Calculated properties

formula  space group  system  theory  remark  result
3C-SiC  No. 216  C_{Si}–O_{C}, 3C polytype, charge +1, C3v symmetry, local vibrational mode: the highest of 2, mostly of atoms other than the defect's C and O, in a phonon gap  r2SCAN  its lab check passed, but had no case like this  isotope shift of the harmonic wavenumber (¹³C in place of ¹²C at the defect's C) -1.3 cm-1
wurtzite GaN  No. 186  B_{Ga}–O_{N}, charge +1, Cs symmetry, local vibrational mode: the 9th highest of 10, in a phonon gap  r2SCAN  its lab check passed, but had no case like this  isotope shift of the harmonic wavenumber (¹⁰B in place of ¹¹B at the defect's B) 3.9 cm-1